1. HgTl2PbBr4 (space group C2/m): GLLB-SC electron band mass 0.38 m₀
2. monoclinic BiNbO4 (bismuth niobate) (space group C2/c): r2SCAN electron band mass 1.16 m₀